Relaxed structures from a DFT study of the reaction SiH3N(CH3)2* → N(CH3)2* + SiH3* on Ni/Si-terminated NiSi(111) precovered with 3.5 N(CH3)2 per nm²

They can include metastable forms and reference structures, such as a clean host or a free molecule. Learned potentials proposed many of the starting structures, and made any amorphous part.

A slab (C8H24N4Ni42Si48), relaxed in rev-vdW-DF2 with the first 51 atoms held:
126
Lattice="12.2077 0 0 -3.6401 9.4845 0 0 0 25" pbc="T T F"
Si 10.925 0.632 6
Si 5.643 3.794 6
Si 0.36 6.955 6
Ni 10.224 2.833 6.214
Ni 4.942 5.995 6.214
Ni -0.341 9.156 6.214
Si 5.426 0.475 6.349
Si 0.144 3.637 6.349
Si 7.069 6.798 6.349
Si 1.746 1.488 6.425
Si 8.671 4.65 6.425
Si 3.389 7.811 6.425
Ni 3.874 2.291 6.56
Ni -1.409 5.453 6.56
Ni 5.516 8.614 6.56
Si 8.455 1.331 6.774
Si 3.172 4.492 6.774
Si -2.11 7.654 6.774
Ni 6.365 2.25 7.511
Ni 1.083 5.412 7.511
Ni 8.008 8.573 7.511
Ni -0.119 1.743 7.78
Ni 6.806 4.905 7.78
Ni 1.523 8.066 7.78
Si 9.998 2.662 8.517
Si 4.716 5.824 8.517
Si -0.567 8.985 8.517
Ni 2.372 1.702 8.731
Ni 9.297 4.863 8.731
Ni 4.015 8.025 8.731
Si 6.102 0.357 8.942
Si 4.499 2.505 8.866
Si 0.82 3.518 8.942
Si -0.783 5.667 8.866
Si 7.745 6.68 8.942
Si 6.142 8.828 8.866
Ni 8.229 1.16 9.077
Ni 2.947 4.321 9.077
Ni -2.336 7.483 9.077
Si 0.603 0.2 9.291
Si 7.528 3.361 9.291
Si 2.246 6.522 9.291
Ni 10.721 1.119 10.028
Ni 5.438 4.28 10.028
Ni 0.156 7.441 10.028
Ni 4.236 0.612 10.296
Ni -1.046 3.773 10.296
Ni 5.879 6.934 10.296
Si 2.147 1.531 11.033
Si 9.072 4.692 11.033
Si 3.789 7.854 11.033
Ni 6.702 0.553 11.225
Ni 1.471 3.724 11.164
Ni 8.359 6.918 11.249
Si 8.845 1.352 11.401
Si 3.599 4.524 11.436
Si -1.697 7.727 11.414
Si 6.813 8.721 11.415
Si 5.139 2.385 11.47
Si -0.108 5.529 11.491
Ni 2.037 6.288 11.526
Ni 0.396 0.063 11.613
Ni 7.295 3.172 11.586
Si 6.612 5.389 11.744
Si -0.308 2.26 11.809
Si 1.273 8.524 11.822
Ni 9.787 3.143 12.552
Ni 2.775 0.046 12.708
Ni -2.007 5.766 12.812
Ni 4.441 6.259 12.771
Ni 4.936 8.912 12.84
Ni 3.265 2.701 12.912
Si 6.533 0.288 13.542
Si 1.257 3.662 13.487
Si 8.186 6.603 13.613
Ni 7.377 8.83 13.597
Ni 5.747 2.522 13.681
Ni 0.419 5.785 13.748
Si 2.491 6.683 13.783
Ni 6.492 4.994 13.896
Si 9.488 1.224 13.954
Ni -0.545 1.955 14.031
Si 7.883 3.181 13.959
Si -1.127 7.535 13.966
Ni 1.053 8.339 14.063
Si -2.735 9.481 14.076
Si 4.294 4.351 14.236
Si 4.162 1.055 14.29
Si -1.129 4.162 14.296
Si 5.856 7.267 14.315
N 0.529 1.106 15.555
H 2.154 2.482 15.606
N 4.33 0.156 15.88
N 4.007 4.473 15.978
H 4.513 9.098 16.029
H 6.332 0.823 16.13
H 3.002 6.321 16.146
N 5.714 7.38 16.054
H 7.604 9.175 16.087
H -1.291 8.935 16.219
C 1.377 2.077 16.265
H 5.42 2.967 16.34
H 6.928 5.69 16.41
C 11.88 0.446 16.566
H 0.747 2.914 16.615
C 5.534 0.328 16.7
H 2.05 4.937 16.722
C 3.079 5.349 16.661
C 5.018 8.441 16.749
C -0.335 9.044 16.742
C 4.62 3.504 16.869
C 6.484 6.539 16.952
H 2.248 8.824 17.034
H 11.239 1.197 17.056
H 1.848 1.617 17.147
H -0.006 8.039 17.061
H 3.894 2.761 17.256
H -3.34 9.441 17.336
H 7.302 7.109 17.44
H 4.263 8.028 17.444
H 5.712 9.059 17.353
H 5.313 0.937 17.596
H 3.159 0.171 17.652
H 5.072 4.013 17.741
H 3.434 5.542 17.689
H 5.839 6.135 17.755
